Dy$_{31}$SbO$_{48}$ in R3, No. 146, (11-20) facet
functional: r2SCAN
surface energy: 1.27 J/m2

Ta2Nb11Te26 in C2/c
functional: r2SCAN+D4
density: 6.89 g/cm³
energy above competing phases: 25 meV/atom
states at Fermi level: 0.24 per eV per atom

AgCu$_{2}$Se$_{2}$ (silver copper selenide) in P-42$_{1}$m, No. 113
functional: r2SCAN
net moment: 0.00 μB/atom

HfZn in Pm-3m
functional: r2SCAN
theoretical band gap: 0.00 eV

Zr$_{2}$BC in R-3m, No. 166
functional: r2SCAN
bulk modulus: 193 GPa

RbC$_{8}$Te in C2/m, No. 12
functional: r2SCAN+rVV10
density: 3.03 g/cm³
energy above competing phases: 65 meV/atom
cohesive energy: 6.64 eV/atom
states at Fermi level: 0.14 per eV per atom

Sr2PaN3 in Fddd, neutral N vacancy, N-rich
functional: r2SCAN+rVV10
defect formation energy: 3.76 eV

Ta-Re-Zn compound Ta$_{2}$ReZn in Fm-3m, No. 225
functional: PBEsol
density: 16.02 g/cm³
states at Fermi level: 1.27 per eV per atom

CsNdTe$_{2}$ (cesium neodymium telluride) in P6$_{3}$/mmc, No. 194, (0001) facet
functional: r2SCAN+rVV10
remark: about 2.9 eV more on a face of like energy; 4f levels left out
semilocal electron affinity: 0.04 eV
semilocal ionisation energy: 1.60 eV

PbSn(BO$_{3}$)$_{2}$ in R-3, No. 148
functional: HSE06
theoretical band gap: 4.91 eV

MoAlGe (molybdenum aluminum germanide) in Cmcm, No. 63
functional: r2SCAN
volume: 15.1 Å³/atom

Ba$_{6}$In$_{2}$O$_{8}$(O$_{2}$) in I4/m, No. 87
functional: r2SCAN
volume: 19.1 Å³/atom

PbMg24Zn7O32 in Pm-3m
functional: the study of doping limits (r2SCAN, against HSE06's band edges)
p-type doping limit above the valence-band top: -0.59 eV
n-type doping limit below the conduction-band bottom: 3.75 eV

In$_{2}$AlI$_{5}$ (indium aluminum iodide) in C2/m, No. 12, (001) facet
functional: r2SCAN
surface energy: 0.09 J/m2

Nd-Ni-In compound Nd$_{2}$NiIn in Cmcm, No. 63, (101) facet, non-spin-polarized
functional: PBEsol
work function: 3.44 eV

uranyl sulphate in P-1, No. 2
functional: r2SCAN+rVV10
shear modulus: 19 GPa
Young's modulus: 47 GPa